Computed values

## cryolite-type Na₃YCl₆
DFT (PBE) results
calculated density: 2.34 g/cm³
energy above the lowest-energy combination of other phases: 0 meV atom⁻¹
atomization energy per atom: 3.65 eV per atom

## CsB₂F₇ in C2
DFT (PBE) results
calculated density: 2.66 g/cm³
energy above the lowest-energy combination of other phases: 6 meV atom⁻¹
atomization energy per atom: 5.08 eV per atom

## AgGaSeS in P2₁/c
DFT (PBE) results
calculated density: 5.12 g/cm³
energy above the lowest-energy combination of other phases: 46 meV atom⁻¹
atomization energy per atom: 3.15 eV per atom

## MnFe₂IrO₈ in Imm2
DFT (r2SCAN) results
calculated density: 6.80 g/cm³
energy above the lowest-energy combination of other phases: 20 meV atom⁻¹
atomization energy per atom: 4.96 eV per atom
DOS at the Fermi level: 0.25 per eV per atom

## SrZnF₄ in I4₁/a
DFT (PBE) results
calculated density: 4.19 g/cm³
energy above the lowest-energy combination of other phases: -3 meV atom⁻¹
atomization energy per atom: 4.34 eV per atom

## K₂TcBr₆ in P2₁/c
r2SCAN+rVV10 results
calculated density: 4.00 g/cm³
energy above the lowest-energy combination of other phases: -78 meV atom⁻¹
atomization energy per atom: 3.20 eV per atom

## TlAlCr₂O₈ in C2/m
r2SCAN+rVV10 results
calculated density: 4.45 g/cm³
energy above the lowest-energy combination of other phases: -29 meV atom⁻¹
atomization energy per atom: 5.10 eV per atom

## Na₂CdO₂ in Pna2₁
DFT (r2SCAN) results
calculated density: 4.46 g/cm³
atomization energy per atom: 3.11 eV per atom